Calculations on orthorhombic WMg3N4 (Pmn2_1, orthorhombic) with HSE06 yield a calculated band gap of 4.8 eV. Calculations on Mg2SnSiN4 (I-42m) with HSE06 yield a calculated band gap of 2.7 eV. Calculations on hexagonal Ba4OCl6 (P6_3mc, hexagonal) with HSE06 yield a calculated band gap of 5.9 eV. With r2SCAN, we obtain for cubic WTa (Pm-3m, cubic) a calculated band gap of 0.0 eV. Calculations on Rb2LiAlF6 (Fm-3m) with G0W0 with spin-orbit coupling yield a calculated band gap of 12.6 eV. In experiments on GaAu (Pnma), the band gap is 0 eV (B31, a metal, no gap). Calculations on orthorhombic GaAu (Pnma, orthorhombic) with revTPSS yield a calculated band gap of 0.0 eV. As measured, As2Se3 (amorphous) has an optical gap of 1.8 eV (300 K, optical absorption). Calculations on monoclinic As2Se3 (C2/m, monoclinic) with an optimally tuned hybrid with spin-orbit coupling yield a calculated band gap of 0.9 eV. Calculations on hexagonal GaAuMg (P-62m, hexagonal) with r2SCAN yield a calculated band gap of 0.0 eV. Calculations on orthorhombic Pd3Mn2 (Cmmm, orthorhombic) with r2SCAN yield a calculated band gap of 0.0 eV. Calculations on tetragonal WTl2Cl6 (I4/mmm, tetragonal) with r2SCAN (remark: without spin-orbit coupling) yield a calculated band gap of 0.1 eV. Experimentally, CdTe (F-43m) has a band gap of 1.5 eV (sphalerite, at Γ). Calculations on zinc-blende CdTe (F-43m) with HSEsol yield a calculated band gap of 1.5 eV. With HSE06, we obtain for tetragonal ZnCuKTe2 (I-4m2, tetragonal) a calculated band gap of 2.0 eV. With G0W0 with spin-orbit coupling, we obtain for monoclinic Zr2Li6O7 (C2/c, monoclinic) a calculated band gap of 6.7 eV. With an optimally tuned hybrid with spin-orbit coupling, we obtain for monoclinic Cu2SiSe3 (Cc, monoclinic) a calculated band gap of 1.5 eV. With HSE06, we obtain for orthorhombic AlLa2Te (Cmcm, orthorhombic) a calculated band gap of 0.0 eV. With HSE06, we obtain for tetragonal HfTe (P4/nmm, tetragonal) a calculated band gap of 0.0 eV. With HSE06, we obtain for zinc blende BePo a calculated band gap of 2.2 eV. Calculations on trigonal ScCuSeS (P3m1, trigonal) with HSE06 yield a calculated band gap of 1.7 eV. Calculations on Li2SiS3 (Cmc21) with r2SCAN yield a calculated band gap of 3.5 eV. With DD-RSH-CAM, we obtain for BCl3 (P63/m) a calculated band gap of 8.6 eV. Calculations on orthorhombic CoZrGe (Pnma, orthorhombic) with r²SCAN+rVV10 yield a calculated band gap of 0.0 eV. With r2SCAN, we obtain for tetragonal Sc2BiO2 (I4/mmm, tetragonal) a calculated band gap of 0.0 eV. Calculations on tetragonal HgK2GeSe4 (I-42m, tetragonal) with HSE06 yield a calculated band gap of 2.4 eV. Calculations on AgPdO2 (P2/m) with HSE06 with spin-orbit coupling yield a calculated band gap of 1.2 eV.